Calculated properties

The etch step (*Si)3SiBr + Br(g) → (*Si)2SiBr2 + *Si• (Br• breaking the Si-Si back bond) on Si(111), with one H on each top Si atom (1.15 nm² cell) was studied in RPBE//r²SCAN+rVV10 (remark: not checked against measurements; without the halogen atom's spin-orbit coupling), where its adsorption energy before reaction (negative if bound) equals -0.28 eV. The ligand transfer F* + SiCl2(CH3)2 → Cl* + SiFCl(CH3)2, which hands Cl to a top Si atom (originally bonded to 3 O and 1 F) on alpha-cristobalite SiO2 (101) surface bearing 4.9 F per square nanometre (periodic surface cell, 1.63 nm² in area) was studied in RPBE//r²SCAN+rVV10 (remark: not checked against measurements), where its adsorption energy before reaction (negative if bound) equals 0.23 eV, its reaction energy (from the separated reactants to the separated products) equals 0.11 eV, its reaction energy (from the separated reactants to the adsorbed products, before desorption) equals 0.30 eV and its desorption energy of the gaseous product equals -0.19 eV.